Calculated properties

When an O atom (bonded to 1 In and 2 Ga; 2.93 Å from the defect) at an O vacancy holding one H (charge +1; as H on metal; the missing O was bonded to 1 In, 2 Ga and 1 Zn; nearest metals Ga at 1.9 Å, Ga at 2.2 Å, In at 2.3 Å, Zn at 2.5 Å and Ga at 3.0 Å) in amorphous InGaZnO4 with a low mass density of 4.75 g cm⁻³ is calculated with LAK on r2SCAN geometries (remark: such values missed their lab check; a learned potential made the glass), the quadrupole coupling C_Q of ¹⁷O is 5.41 MHz.

When the As-O pair (As(Si)–O(i)) in alpha-quartz silicon dioxide (space group P3_221, #154) (charge 0, spin 1/2, about C1 symmetry, nucleus: Si with 4 O at 1.60 to 1.61 Å, 3.57 Å from the atom with the most spin) is calculated with PBEsol on HSE06 geometries, the net spin on the atom (in its Voronoi cell) is 0.001 electrons.